Computed values

KTaSe3 (space group No. 4)
functional: HSE06 hybrid DFT
calculated bandgap energy: 0.19 eV

Cs3TaS4 (space group P213)
functional: HSE06 hybrid DFT
calculated bandgap energy: 4.01 eV